Computed values

| Crystal | Space group | Functional | net magnetisation (Sm-4f moments not included) [μB per formula unit] |
|---|---|---|---|
| SmEuCuS3 | Pnma | r2SCAN meta-GGA | 0.00 |